Simulation summary

[LDA on r2SCAN+rVV10 geometries] (100)-cut slab of B1-MgO (Fm-3m) with 7 cationic layers and vacuum on both sides, 3×3 lateral cell (79 Å²), no adsorbates, 1 substitutional Be at Mg sites, dopants in cation layer 1 from the surface (remark: not checked against measurements): solution energy (taking up wurtzite BeO and giving off rock-salt MgO) = 1.516 eV per Be, doping-induced change in the vacuum level difference (dopant-side surface minus opposite surface) = 0.26 eV
[r2SCAN+rVV10] a free-standing (-111) film of 6 cation layers cut from monoclinic (P21/c) ZrO2, bare, doped with 1 Be for Zr and 1 O vacancy per 44 Å² cell, dopants in the second cation layer (remark: not checked against measurements; includes a lasting rearrangement of the host; includes a move of the O vacancy to the surface): E_sol per Be (wurtzite BeO → monoclinic ZrO₂) = 2.458 eV per Be, doping-induced change in the vacuum level difference (dopant-side surface minus opposite surface) = -0.26 eV